crystal  symmetry  case  theory  remark  result
Cu4Te4Ti  I-42m  -  PET-OMat-S (machine-learned potential)  -  GH 24.43 GPa; E_Hill 63.39 GPa; elastic stiffness c11 75.17 GPa; elastic stiffness c12 37.27 GPa; elastic stiffness c13 41.00 GPa; elastic stiffness c33 81.59 GPa
AlBa2Si3  Imm2  -  BEEF-vdW  -  V/N 26.4 Å^3/atom
CuHfNi2  I4/mmm  -  r2SCAN-L  -  V/N 13.2 Å^3/atom
Ag3As11  Cm  +1% biaxial strain in the (001) plane  HSE06  -  maximum distance from Ag to its first-shell neighbors 2.778 Å
BTeF  P3m1  -  r2SCAN+D3(BJ)  doubtful  reciprocal of the direction-averaged inverse hole effective mass 0.262 m₀
BiCa2P2SbSr2Zn2  Cm  -  HSE06  -  D_calc 4.769 g/cc; average nearest-neighbor distance 2.742 Å; lattice constant a 16.29 Å; cell length b 4.353 Å; c-axis length 7.649 Å; conventional-cell β 90.44 deg
wurtsalt ZnZrN2  P3m1  -  TASK  -  calculated minimum vertical band gap 3.541 eV
AgIn5  P4/mmm  -  r2SCAN  -  V/N 24.4 Å^3/atom
N2NbZr  Pmmn  -  rSCAN  doubtful: it includes the strain energy of another functional's geometry  enthalpy of formation -1.53 eV per atom
ScAgCuIn  F-43m  -  SCAN  -  calculated Eg 0.00 eV
AlTa8  I4/mmm  +1% biaxial strain in the (001) plane  HSE06  -  D(E) averaged from about 0.2 eV below to about 0.2 eV above EF 0.765 states/eV per atom; energy relative to the unstrained structure 2.519 meV atom⁻¹; mean in-plane stress σ∥ (positive = tensile) 1.936 GPa
AsBiGaIn  P-4m2  -  PET-OMat-S (machine-learned potential)  -  wavenumber of the lowest-lying optical phonon at the Brillouin zone centre (negative if imaginary) 29.96 cm-1
ordered TiRhSb0.5As0.5  P-4m2  -  HSE06  -  enthalpy of formation -1.10 eV per atom
FH2K2Na  Cm  -  WC  doubtful: it includes the strain energy of another functional's geometry  enthalpy of formation -1.01 eV per atom
SrAg4In  F-43m  -  PET-OMat-S (machine-learned potential)  -  V/N 22.2 Å^3/atom
GaAl4N5  I4/m  +1.5% uniaxial strain along [001], other dimensions held  GW (G0W0@r2SCAN)  -  calculated minimum vertical band gap 5.461 eV